Relaxed structures from a DFT study of Ru(EtCp)2 adsorbed on hydroxylated monoclinic HfO2(-111), with 2.3 terminal OH, 2.3 bridging OH and 2.3 H2O per nm²

They can include metastable forms and reference structures, such as a clean host or a free molecule. Learned potentials proposed many of the starting structures, and made any amorphous part.

A slab (C14H42Hf36O84Ru), relaxed in r2SCAN+rVV10 with the first 54 atoms held:
177
Lattice="11.8704 0 0 -4.9449 11.0328 0 0 0 35" pbc="T T F"
H 5.781 0.335 5.001
H 0.175 4.016 5.002
H 6.436 7.677 5
H 2.74 1.61 5.149
H 3.403 8.965 5.148
O 3.085 2.509 5.249
H 2.27 3.106 5.204
H 9.008 5.277 5.155
H 8.532 6.772 5.204
O 3.746 9.864 5.249
H 2.93 10.46 5.204
O -2.521 6.178 5.25
O 6.57 0.337 5.549
O 7.226 7.679 5.548
O 0.965 4.016 5.55
H 7.351 2.435 5.778
H 1.745 6.111 5.779
H -3.86 9.795 5.774
O 7.866 3.129 6.224
O 2.26 6.805 6.224
O -3.345 10.486 6.223
O 10.631 0.476 6.784
O 5.026 4.154 6.785
O -0.58 7.831 6.784
O 4.208 0.469 6.934
O -1.397 4.146 6.936
O 4.867 7.824 6.936
Hf 9.511 2.274 7.338
Hf 3.906 5.952 7.338
Hf -1.699 9.63 7.337
Hf 3.778 2.548 7.42
Hf -1.828 6.225 7.42
Hf 4.438 9.903 7.42
O 8.237 0.675 7.487
O 2.632 4.353 7.487
O -2.974 8.031 7.483
Hf 6.253 0.118 7.598
O 1.75 1.951 7.561
Hf 0.649 3.796 7.598
O 8.016 5.628 7.565
Hf 6.913 7.473 7.598
O 2.41 9.307 7.561
Hf 0.501 0.396 7.899
Hf 6.766 4.074 7.9
Hf 1.161 7.751 7.899
O 5.815 2.093 8.199
O 0.21 5.771 8.199
O 6.476 9.449 8.198
O -0.583 2.231 8.48
O 5.682 5.909 8.48
O 0.077 9.586 8.479
O 8.479 3.11 8.806
O 2.873 6.789 8.806
O -2.731 10.466 8.805
O 3.74 2.846 9.46
O -1.867 6.524 9.46
O 4.397 10.203 9.461
O 6.619 0.161 9.84
O 1.013 3.84 9.839
O 7.279 7.516 9.84
O 0.205 0.292 10.022
O 6.471 3.969 10.023
O 0.865 7.648 10.021
Hf 5.464 1.993 10.362
Hf -0.144 5.67 10.359
Hf 6.12 9.351 10.362
O 4.206 0.414 10.607
Hf -0.266 2.294 10.624
O -1.399 4.091 10.608
Hf 6.001 5.969 10.617
O 4.866 7.769 10.608
Hf 0.396 9.648 10.617
O 9.646 1.682 10.812
Hf 8.511 3.482 10.814
O 4.04 5.361 10.81
Hf 2.904 7.162 10.808
O -1.564 9.038 10.81
Hf -2.701 10.84 10.808
Hf 8.393 0.101 11.044
Hf 2.79 3.778 11.037
Hf -2.818 7.457 11.038
O 1.771 1.806 11.392
O 8.039 5.479 11.399
O 2.432 9.159 11.398
O 7.234 1.938 11.578
O 1.625 5.614 11.574
O -3.979 9.293 11.573
O 4.519 2.927 11.941
O -1.089 6.607 11.94
O 5.174 10.283 11.944
O -0.26 2.635 12.64
O 6.014 6.313 12.628
O 0.412 9.995 12.63
O 3.223 7.213 12.937
O -2.375 10.89 12.938
O 8.84 3.539 12.956
O 2.44 3.678 13.183
O -3.173 7.356 13.185
O 3.092 11.031 13.196
Hf 1.484 1.697 13.517
Hf 7.748 5.379 13.522
Hf 2.141 9.052 13.524
Hf 7.602 1.966 13.816
Hf 1.988 5.641 13.796
Hf -3.617 9.322 13.802
O 0.241 0.136 13.885
O 5.615 1.412 13.907
O 6.505 3.821 13.882
O -0.001 5.09 13.913
O 0.897 7.493 13.873
O 6.268 8.767 13.9
Hf 4.475 3.223 13.976
Hf -1.136 6.901 13.969
Hf 5.133 10.579 13.982
Hf -1.268 3.489 14.135
Hf 4.99 7.178 14.092
Hf -0.611 10.856 14.095
O 9.645 1.608 14.491
O 4.027 5.3 14.492
O -1.574 8.977 14.488
O 3.229 1.62 14.627
O 9.487 5.313 14.632
O 3.877 8.97 14.628
O 0.466 2.673 15.152
O 6.651 6.357 15.189
O 1.044 10.007 15.202
H 0.97 3.391 15.576
H 7.163 7.074 15.607
H 1.562 10.706 15.639
O 7.263 1.734 15.859
O 1.648 5.378 15.85
O -3.943 9.033 15.852
H 5.966 2.63 16.194
O 5.134 3.214 16.169
H 0.382 6.339 16.189
O -0.439 6.931 16.169
H -0.096 7.834 16.245
H 6.614 9.959 16.206
O 5.759 10.492 16.17
H 5.455 4.116 16.309
H 8.031 1.788 16.439
H 2.438 5.371 16.399
H -3.14 9.034 16.381
H 10.918 0.36 16.45
H 7.679 4.584 16.605
H -0.879 4.38 16.871
C -1.411 3.595 17.396
H 8.738 5.722 17.375
C 8.161 4.811 17.561
H 0.137 1.993 17.651
C -0.863 2.35 17.85
C 9.11 3.703 17.876
H 6.447 5.883 18.319
H 1.848 4.022 18.38
C 9.994 1.673 18.597
C 8.83 2.504 18.612
C 7.094 5.056 18.618
H 3.026 5.335 18.559
H 6.462 4.176 18.764
H 0.71 6.225 18.812
H 10.086 0.702 19.058
H 7.895 2.266 19.097
C 2.263 4.751 19.079
Ru -1.389 3.565 19.567
H 7.549 5.303 19.579
C 1.172 5.66 19.628
H 2.769 4.205 19.877
H -1.616 6.381 20.274
H 1.625 6.402 20.297
C 0.096 4.942 20.383
C -1.223 5.444 20.642
H 1.068 3.037 21.053
C 0.202 3.682 21.055
C -1.916 4.503 21.462
C -1.034 3.409 21.714
H 8.943 4.598 21.827
H 10.61 2.533 22.301

A slab (C14H42Hf36O84Ru), relaxed in r2SCAN+rVV10 with the first 54 atoms held:
177
Lattice="11.8704 0 0 -4.9449 11.0328 0 0 0 35" pbc="T T F"
H 5.781 0.335 5.001
H 0.175 4.016 5.002
H 6.436 7.677 5
H 2.74 1.61 5.149
H 3.403 8.965 5.148
O 3.085 2.509 5.249
H 2.27 3.106 5.204
H 9.008 5.277 5.155
H 8.532 6.772 5.204
O 3.746 9.864 5.249
H 2.93 10.46 5.204
O -2.521 6.178 5.25
O 6.57 0.337 5.549
O 7.226 7.679 5.548
O 0.965 4.016 5.55
H 7.351 2.435 5.778
H 1.745 6.111 5.779
H -3.86 9.795 5.774
O 7.866 3.129 6.224
O 2.26 6.805 6.224
O -3.345 10.486 6.223
O 10.631 0.476 6.784
O 5.026 4.154 6.785
O -0.58 7.831 6.784
O 4.208 0.469 6.934
O -1.397 4.146 6.936
O 4.867 7.824 6.936
Hf 9.511 2.274 7.338
Hf 3.906 5.952 7.338
Hf -1.699 9.63 7.337
Hf 3.778 2.548 7.42
Hf -1.828 6.225 7.42
Hf 4.438 9.903 7.42
O 8.237 0.675 7.487
O 2.632 4.353 7.487
O -2.974 8.031 7.483
Hf 6.253 0.118 7.598
O 1.75 1.951 7.561
Hf 0.649 3.796 7.598
O 8.016 5.628 7.565
Hf 6.913 7.473 7.598
O 2.41 9.307 7.561
Hf 0.501 0.396 7.899
Hf 6.766 4.074 7.9
Hf 1.161 7.751 7.899
O 5.815 2.093 8.199
O 0.21 5.771 8.199
O 6.476 9.449 8.198
O -0.583 2.231 8.48
O 5.682 5.909 8.48
O 0.077 9.586 8.479
O 8.479 3.11 8.806
O 2.873 6.789 8.806
O -2.731 10.466 8.805
O 3.737 2.848 9.461
O -1.866 6.524 9.459
O 4.398 10.201 9.46
O 6.618 0.16 9.839
O 1.014 3.839 9.841
O 7.278 7.518 9.839
O 0.205 0.292 10.021
O 6.469 3.97 10.023
O 0.866 7.647 10.022
Hf 5.46 1.996 10.362
Hf -0.141 5.671 10.361
Hf 6.121 9.348 10.359
O 4.206 0.414 10.608
Hf -0.264 2.292 10.617
O -1.399 4.092 10.608
Hf 5.999 5.972 10.624
O 4.865 7.769 10.606
Hf 0.396 9.646 10.617
O 9.646 1.682 10.81
Hf 8.509 3.484 10.808
O 4.04 5.36 10.812
Hf 2.906 7.161 10.814
O -1.565 9.039 10.81
Hf -2.701 10.841 10.808
Hf 8.392 0.102 11.038
Hf 2.789 3.779 11.044
Hf -2.816 7.456 11.036
O 1.772 1.805 11.398
O 8.035 5.484 11.393
O 2.433 9.158 11.4
O 7.231 1.937 11.572
O 1.629 5.616 11.578
O -3.98 9.292 11.573
O 4.514 2.928 11.945
O -1.086 6.608 11.939
O 5.176 10.284 11.941
O -0.249 2.636 12.63
O 6.004 6.317 12.639
O 0.41 9.99 12.63
O 8.833 3.534 12.938
O -2.38 10.892 12.938
O 3.233 7.219 12.956
O 8.037 0.001 13.186
O 2.433 3.676 13.194
O -3.167 7.355 13.183
Hf 1.481 1.699 13.524
Hf 7.747 5.376 13.518
Hf 2.142 9.057 13.525
Hf 7.593 1.967 13.802
Hf 1.993 5.643 13.813
Hf -3.615 9.319 13.795
O 0.238 0.138 13.871
O 5.607 1.414 13.904
O 6.503 3.814 13.877
O 0.006 5.088 13.895
O 0.901 7.498 13.892
O 6.266 8.769 13.916
Hf 4.472 3.226 13.984
Hf -1.133 6.9 13.973
Hf 5.131 10.58 13.97
Hf -1.272 3.5 14.093
Hf 4.996 7.171 14.133
Hf -0.614 10.857 14.094
O 9.637 1.621 14.488
O 4.035 5.292 14.494
O -1.575 8.977 14.49
O 3.218 1.617 14.632
O 9.491 5.296 14.623
O 3.882 8.992 14.635
O 0.384 2.655 15.2
O 6.715 6.343 15.156
O 1.048 10.037 15.191
H 0.901 3.36 15.631
H 7.218 7.056 15.59
H 1.56 10.754 15.609
O -3.946 9.054 15.848
O 7.27 1.691 15.853
O 1.645 5.371 15.852
H 11.122 0.487 16.243
H 5.959 2.628 16.21
O 5.113 3.174 16.173
H 0.339 6.265 16.186
O -0.49 6.851 16.161
H 6.66 10.026 16.19
O 5.837 10.615 16.169
H -0.17 7.747 16.337
H 8.074 1.693 16.381
H 5.351 4.077 16.428
H 2.417 5.423 16.428
H -3.151 9.07 16.389
H 2.052 8.07 16.534
H 5.341 8.259 16.994
H 2.919 9.296 17.405
C 4.891 7.408 17.489
C 2.449 8.315 17.526
H 6.617 6.016 17.831
C 3.508 7.32 17.869
C 5.57 6.239 17.964
H 0.582 9.149 18.228
C 1.305 8.387 18.527
H 7.428 8.996 18.453
C 4.607 5.41 18.62
C 3.341 6.073 18.561
H 0.776 7.435 18.604
H -3.849 10.658 18.584
H 2.416 5.699 18.975
H 4.799 4.45 19.074
C -4.254 9.816 19.149
H 5.623 10.631 19.143
H 1.678 8.639 19.522
Ru 4.748 7.322 19.659
H -3.487 9.493 19.856
C 6.331 10.21 19.863
C 5.665 9.078 20.58
H 6.546 11.005 20.589
H 3.544 9.774 20.693
C 4.278 9.019 20.934
H 7.323 7.629 21
C 6.282 7.893 21.099
C 4.042 7.811 21.659
C 5.284 7.113 21.76
H 3.095 7.484 22.061
H 5.442 6.165 22.251

A slab (C14H42Hf36O84Ru), relaxed in r2SCAN+rVV10 with the first 54 atoms held:
177
Lattice="11.8704 0 0 -4.9449 11.0328 0 0 0 35" pbc="T T F"
H 5.781 0.335 5.001
H 0.175 4.016 5.002
H 6.436 7.677 5
H 2.74 1.61 5.149
H 3.403 8.965 5.148
O 3.085 2.509 5.249
H 2.27 3.106 5.204
H 9.008 5.277 5.155
H 8.532 6.772 5.204
O 3.746 9.864 5.249
H 2.93 10.46 5.204
O -2.521 6.178 5.25
O 6.57 0.337 5.549
O 7.226 7.679 5.548
O 0.965 4.016 5.55
H 7.351 2.435 5.778
H 1.745 6.111 5.779
H -3.86 9.795 5.774
O 7.866 3.129 6.224
O 2.26 6.805 6.224
O -3.345 10.486 6.223
O 10.631 0.476 6.784
O 5.026 4.154 6.785
O -0.58 7.831 6.784
O 4.208 0.469 6.934
O -1.397 4.146 6.936
O 4.867 7.824 6.936
Hf 9.511 2.274 7.338
Hf 3.906 5.952 7.338
Hf -1.699 9.63 7.337
Hf 3.778 2.548 7.42
Hf -1.828 6.225 7.42
Hf 4.438 9.903 7.42
O 8.237 0.675 7.487
O 2.632 4.353 7.487
O -2.974 8.031 7.483
Hf 6.253 0.118 7.598
O 1.75 1.951 7.561
Hf 0.649 3.796 7.598
O 8.016 5.628 7.565
Hf 6.913 7.473 7.598
O 2.41 9.307 7.561
Hf 0.501 0.396 7.899
Hf 6.766 4.074 7.9
Hf 1.161 7.751 7.899
O 5.815 2.093 8.199
O 0.21 5.771 8.199
O 6.476 9.449 8.198
O -0.583 2.231 8.48
O 5.682 5.909 8.48
O 0.077 9.586 8.479
O 8.479 3.11 8.806
O 2.873 6.789 8.806
O -2.731 10.466 8.805
O 3.738 2.845 9.459
O -1.866 6.524 9.46
O 4.398 10.2 9.459
O 6.619 0.159 9.839
O 1.014 3.839 9.84
O 7.278 7.518 9.84
O 0.205 0.29 10.021
O 6.469 3.972 10.023
O 0.866 7.647 10.022
Hf 5.462 1.993 10.36
Hf -0.143 5.672 10.36
Hf 6.123 9.348 10.358
O 4.206 0.412 10.608
Hf -0.264 2.29 10.616
O -1.399 4.092 10.609
Hf 5.998 5.973 10.631
O 4.866 7.768 10.605
Hf 0.395 9.646 10.617
O 9.646 1.682 10.809
Hf 8.508 3.486 10.807
O 4.042 5.358 10.816
Hf 2.908 7.161 10.813
O -1.565 9.039 10.809
Hf -2.701 10.838 10.81
Hf 8.393 0.102 11.036
Hf 2.789 3.775 11.038
Hf -2.817 7.458 11.039
O 1.773 1.8 11.395
O 8.034 5.486 11.393
O 2.432 9.156 11.398
O 7.231 1.939 11.568
O 1.631 5.616 11.575
O -3.981 9.291 11.578
O 4.514 2.921 11.94
O -1.086 6.615 11.938
O 5.176 10.28 11.94
O -0.25 2.629 12.627
O 6.006 6.326 12.649
O 0.409 9.988 12.634
O 8.835 3.537 12.937
O -2.374 10.889 12.943
O 3.239 7.22 12.957
O 8.033 0.006 13.179
O 2.432 3.667 13.182
O -3.166 7.355 13.188
Hf 1.482 1.697 13.524
Hf 7.748 5.375 13.517
Hf 2.143 9.054 13.521
Hf 7.594 1.968 13.797
Hf 1.994 5.634 13.796
Hf -3.615 9.317 13.807
O 0.239 0.136 13.86
O 5.61 1.406 13.911
O 6.498 3.813 13.858
O 0.001 5.085 13.869
O 0.908 7.489 13.894
O 6.268 8.765 13.943
Hf 4.47 3.22 13.974
Hf -1.13 6.895 13.972
Hf 5.132 10.585 13.965
Hf -1.269 3.499 14.09
Hf -0.613 10.85 14.1
Hf 4.989 7.171 14.153
O 9.636 1.619 14.482
O 4.033 5.282 14.48
O -1.57 8.97 14.492
O 3.22 1.616 14.636
O -2.375 5.298 14.63
O 3.878 9.012 14.618
O 0.387 2.66 15.193
O 6.722 6.316 15.167
O 1.056 10.015 15.209
H 0.903 3.381 15.606
H 7.231 7.011 15.616
H 1.564 10.739 15.617
O 1.627 5.268 15.819
O 7.275 1.737 15.851
O -3.929 9.098 15.868
H 11.105 0.519 16.229
H 5.976 2.663 16.199
O 5.133 3.219 16.165
H 0.361 6.239 16.173
O -0.432 6.87 16.163
H 6.67 10.066 16.195
O 5.839 10.64 16.163
H 5.409 4.135 16.316
H -0.045 7.752 16.258
H 8.075 1.72 16.384
H 2.401 5.34 16.39
H -3.124 9.101 16.395
H 5.319 8.206 16.63
C 4.689 7.484 17.134
H 2.683 8.485 17.097
C 3.302 7.671 17.447
H 6.131 5.879 17.729
C 5.129 6.277 17.774
H 3.559 10.674 17.923
C 2.897 6.578 18.273
H 7.623 1.053 18.538
H 3.599 3.627 18.498
C 4.018 5.701 18.469
H 1.904 6.412 18.666
C 8.414 0.335 18.762
H 9.356 0.884 18.836
H 6.041 3.749 18.897
C 3.985 4.388 19.187
Ru 4.465 7.692 19.282
H 6.028 10.136 19.367
C 5.341 3.936 19.714
H 3.266 4.458 20.008
C 5.509 9.452 20.021
H 2.157 10.185 19.997
C 3.157 10.625 20.055
H 5.244 3.008 20.28
H 5.777 4.696 20.365
C 4.13 9.54 20.399
H 7.093 7.948 20.521
C 6.072 8.284 20.623
H 8.069 0.309 20.884
C 3.852 8.413 21.239
C 5.045 7.641 21.38
H 2.896 8.194 21.692
H 5.153 6.739 21.962

A slab (C14H42Hf36O84Ru), relaxed in r2SCAN+rVV10 with the first 54 atoms held:
177
Lattice="11.8704 0 0 -4.9449 11.0328 0 0 0 35" pbc="T T F"
H 5.781 0.335 5.001
H 0.175 4.016 5.002
H 6.436 7.677 5
H 2.74 1.61 5.149
H 3.403 8.965 5.148
O 3.085 2.509 5.249
H 2.27 3.106 5.204
H 9.008 5.277 5.155
H 8.532 6.772 5.204
O 3.746 9.864 5.249
H 2.93 10.46 5.204
O -2.521 6.178 5.25
O 6.57 0.337 5.549
O 7.226 7.679 5.548
O 0.965 4.016 5.55
H 7.351 2.435 5.778
H 1.745 6.111 5.779
H -3.86 9.795 5.774
O 7.866 3.129 6.224
O 2.26 6.805 6.224
O -3.345 10.486 6.223
O 10.631 0.476 6.784
O 5.026 4.154 6.785
O -0.58 7.831 6.784
O 4.208 0.469 6.934
O -1.397 4.146 6.936
O 4.867 7.824 6.936
Hf 9.511 2.274 7.338
Hf 3.906 5.952 7.338
Hf -1.699 9.63 7.337
Hf 3.778 2.548 7.42
Hf -1.828 6.225 7.42
Hf 4.438 9.903 7.42
O 8.237 0.675 7.487
O 2.632 4.353 7.487
O -2.974 8.031 7.483
Hf 6.253 0.118 7.598
O 1.75 1.951 7.561
Hf 0.649 3.796 7.598
O 8.016 5.628 7.565
Hf 6.913 7.473 7.598
O 2.41 9.307 7.561
Hf 0.501 0.396 7.899
Hf 6.766 4.074 7.9
Hf 1.161 7.751 7.899
O 5.815 2.093 8.199
O 0.21 5.771 8.199
O 6.476 9.449 8.198
O -0.583 2.231 8.48
O 5.682 5.909 8.48
O 0.077 9.586 8.479
O 8.479 3.11 8.806
O 2.873 6.789 8.806
O -2.731 10.466 8.805
O 3.738 2.847 9.463
O -1.867 6.524 9.46
O 4.397 10.202 9.461
O 6.618 0.161 9.84
O 1.014 3.84 9.841
O 7.278 7.516 9.838
O 0.204 0.291 10.021
O 6.47 3.969 10.023
O 0.866 7.647 10.022
Hf 5.46 1.994 10.365
Hf -0.143 5.672 10.361
Hf 6.12 9.35 10.36
O 4.206 0.413 10.61
Hf -0.265 2.292 10.616
O -1.4 4.093 10.609
Hf 6.002 5.969 10.618
O 4.866 7.769 10.608
Hf 0.395 9.646 10.619
O 9.645 1.683 10.811
Hf 8.508 3.484 10.811
O 4.042 5.361 10.814
Hf 2.905 7.163 10.811
O -1.565 9.038 10.81
Hf -2.702 10.838 10.809
Hf 8.392 0.102 11.041
Hf 2.791 3.777 11.045
Hf -2.818 7.455 11.039
O 1.771 1.802 11.396
O 8.037 5.482 11.399
O 2.431 9.16 11.401
O 7.231 1.936 11.576
O 1.63 5.616 11.577
O -3.98 9.291 11.572
O 4.514 2.925 11.95
O -1.087 6.611 11.939
O 5.174 10.286 11.941
O -0.253 2.637 12.627
O 6.016 6.318 12.629
O 0.41 9.99 12.634
O 8.828 3.538 12.944
O 3.228 7.224 12.946
O -2.38 10.888 12.938
O 2.428 3.672 13.192
O -3.169 7.355 13.187
O 3.092 11.031 13.194
Hf 1.478 1.698 13.521
Hf 7.742 5.377 13.532
Hf 2.14 9.054 13.53
Hf 7.593 1.966 13.809
Hf 1.994 5.641 13.801
Hf -3.614 9.321 13.801
O 0.237 0.14 13.877
O 5.611 1.408 13.914
O 6.501 3.813 13.885
O -0.001 5.09 13.888
O 0.901 7.492 13.892
O 6.266 8.774 13.895
Hf 4.477 3.229 13.992
Hf -1.135 6.9 13.972
Hf 5.13 10.582 13.975
Hf -1.274 3.501 14.091
Hf 5.002 7.184 14.096
Hf -0.615 10.855 14.099
O 9.641 1.62 14.485
O 4.033 5.291 14.46
O -1.574 8.976 14.49
O 3.207 1.613 14.626
O 9.488 5.301 14.634
O 3.882 8.982 14.644
O 0.387 2.672 15.198
O 6.679 6.36 15.172
O 1.046 10.013 15.203
H 0.89 3.414 15.585
H 7.179 7.069 15.616
H 1.565 10.722 15.625
O 1.644 5.34 15.837
O -3.951 9.049 15.847
O 7.292 1.697 15.864
H 5.978 2.586 16.235
O 5.077 3.028 16.158
H 0.347 6.285 16.181
O -0.466 6.885 16.166
H 6.62 9.978 16.202
O 5.816 10.59 16.164
H 11.124 0.449 16.267
H -0.118 7.779 16.29
H 8.102 1.685 16.382
H -3.161 9.047 16.395
H 2.365 5.284 16.48
H 4.328 6.19 16.519
H 4.967 3.712 16.837
H 2.095 7.606 17.067
H 2.491 2.845 17.181
H 3.636 9.538 17.358
C 4.458 6.313 17.585
H 0.378 4.624 17.694
H 1.994 9.993 17.834
H 6.398 5.249 17.935
C 2.427 7.879 18.073
C 2.843 9.354 18.085
C 2.648 3.079 18.224
C 5.543 5.77 18.341
C 3.564 6.993 18.47
H 4.616 2.095 18.634
H -0.298 3.368 18.705
C 0.363 4.245 18.717
H 1.578 7.728 18.745
C 3.776 2.665 18.998
Ru 3.682 4.847 19.024
C 1.737 3.779 19.082
H 3.21 9.644 19.072
H -1.161 5.675 19.277
C -0.212 5.296 19.657
C 5.319 6.101 19.71
H 0.476 6.138 19.757
C 4.101 6.844 19.789
C 3.581 3.12 20.336
C 2.331 3.81 20.384
H 5.956 5.837 20.54
H -0.387 4.888 20.655
H 3.664 7.248 20.691
H 4.258 2.973 21.163
H 1.902 4.273 21.26

A slab (C14H42Hf36O84Ru), relaxed in r2SCAN+rVV10 with the first 54 atoms held:
177
Lattice="11.8704 0 0 -4.9449 11.0328 0 0 0 35" pbc="T T F"
H 5.781 0.335 5.001
H 0.175 4.016 5.002
H 6.436 7.677 5
H 2.74 1.61 5.149
H 3.403 8.965 5.148
O 3.085 2.509 5.249
H 2.27 3.106 5.204
H 9.008 5.277 5.155
H 8.532 6.772 5.204
O 3.746 9.864 5.249
H 2.93 10.46 5.204
O -2.521 6.178 5.25
O 6.57 0.337 5.549
O 7.226 7.679 5.548
O 0.965 4.016 5.55
H 7.351 2.435 5.778
H 1.745 6.111 5.779
H -3.86 9.795 5.774
O 7.866 3.129 6.224
O 2.26 6.805 6.224
O -3.345 10.486 6.223
O 10.631 0.476 6.784
O 5.026 4.154 6.785
O -0.58 7.831 6.784
O 4.208 0.469 6.934
O -1.397 4.146 6.936
O 4.867 7.824 6.936
Hf 9.511 2.274 7.338
Hf 3.906 5.952 7.338
Hf -1.699 9.63 7.337
Hf 3.778 2.548 7.42
Hf -1.828 6.225 7.42
Hf 4.438 9.903 7.42
O 8.237 0.675 7.487
O 2.632 4.353 7.487
O -2.974 8.031 7.483
Hf 6.253 0.118 7.598
O 1.75 1.951 7.561
Hf 0.649 3.796 7.598
O 8.016 5.628 7.565
Hf 6.913 7.473 7.598
O 2.41 9.307 7.561
Hf 0.501 0.396 7.899
Hf 6.766 4.074 7.9
Hf 1.161 7.751 7.899
O 5.815 2.093 8.199
O 0.21 5.771 8.199
O 6.476 9.449 8.198
O -0.583 2.231 8.48
O 5.682 5.909 8.48
O 0.077 9.586 8.479
O 8.479 3.11 8.806
O 2.873 6.789 8.806
O -2.731 10.466 8.805
O 3.738 2.849 9.461
O -1.865 6.527 9.459
O 4.399 10.204 9.459
O 6.619 0.162 9.839
O 1.013 3.84 9.84
O 7.279 7.516 9.839
O 0.205 0.295 10.023
O 6.47 3.969 10.022
O 0.864 7.646 10.022
Hf 5.461 1.996 10.361
Hf -0.142 5.67 10.358
Hf 6.122 9.35 10.36
O 4.205 0.416 10.604
Hf -0.266 2.297 10.629
O -1.4 4.09 10.599
Hf 5.999 5.97 10.616
O 4.865 7.768 10.602
Hf 0.396 9.647 10.616
O 9.649 1.681 10.822
Hf 8.513 3.482 10.811
O 4.04 5.362 10.812
Hf 2.903 7.161 10.811
O -1.564 9.039 10.815
Hf -2.703 10.843 10.807
Hf 8.394 0.098 11.038
Hf 2.786 3.782 11.042
Hf -2.817 7.459 11.036
O 1.768 1.81 11.396
O 8.037 5.48 11.392
O 2.434 9.158 11.393
O 7.235 1.939 11.574
O 1.625 5.613 11.577
O -3.979 9.296 11.568
O 4.515 2.936 11.94
O -1.093 6.59 11.942
O 5.171 10.271 11.942
O -0.251 2.665 12.65
O 6.018 6.321 12.63
O 0.415 10 12.623
O 3.237 7.216 12.943
O -2.376 10.9 12.937
O 8.844 3.543 12.953
O 2.435 3.681 13.198
O -3.176 7.366 13.177
O 3.093 11.026 13.183
Hf 1.483 1.698 13.519
Hf 7.751 5.38 13.509
Hf 2.143 9.057 13.521
O 0.231 0.138 13.842
Hf 7.598 1.959 13.798
Hf 1.996 5.65 13.812
O 0.893 7.499 13.822
Hf -3.616 9.327 13.799
O 5.604 1.413 13.873
O 6.515 3.815 13.889
O 6.274 8.765 13.927
Hf 4.475 3.222 13.974
O 0.017 5.09 13.983
Hf -1.13 6.915 13.966
Hf 5.129 10.578 13.977
Hf -1.277 3.498 14.147
Hf 4.996 7.175 14.102
Hf -0.609 10.86 14.088
O 9.636 1.611 14.479
O 4.046 5.292 14.486
O -1.573 8.982 14.474
O 3.225 1.624 14.636
O -2.381 5.337 14.602
O 3.881 8.975 14.635
O 0.417 2.602 15.191
O 6.667 6.328 15.199
O 1.042 10.011 15.191
H 7.176 7.035 15.633
H 1.56 10.725 15.614
H 0.939 3.254 15.681
O 7.227 1.586 15.819
O 1.724 5.567 15.877
O -3.918 9.111 15.86
H 5.966 2.561 16.172
O 5.172 3.192 16.165
H 0.418 6.473 16.203
O -0.425 7.029 16.154
H -0.118 7.947 16.197
H 6.638 10.046 16.207
O 5.803 10.607 16.161
H 11.037 0.489 16.29
H 5.554 4.075 16.269
H 7.99 1.661 16.402
H 2.534 5.575 16.394
H -3.104 9.133 16.371
H 8.211 4.699 16.584
H -0.975 4.494 16.654
C -1.668 3.889 17.227
C 8.773 4.044 17.231
H 0.348 1.71 17.785
H 1.163 4.123 17.759
H 6.634 5.87 18.035
H 6.953 7.6 18.122
C -1.307 2.948 18.252
C 8.248 3.198 18.256
H -2.528 7.497 18.442
H 7.204 3.074 18.505
C 0.061 2.428 18.565
C 6.463 6.767 18.632
H 5.392 6.977 18.645
C 1.139 3.503 18.657
H 2.126 3.054 18.783
C 9.347 2.527 18.878
Ru 9.555 4.697 19.13
H -0.152 6.63 19.337
C -2.377 6.858 19.299
H 0.013 1.864 19.5
H 0.94 4.163 19.503
H 9.28 1.812 19.684
C -1.111 6.393 19.771
C 6.995 6.579 20.048
C 8.464 6.304 20.128
H 6.461 5.76 20.539
H 6.78 7.48 20.637
C -1.345 5.547 20.896
C 9.114 5.489 21.112
H -0.593 5.04 21.48
H 8.613 4.933 21.89
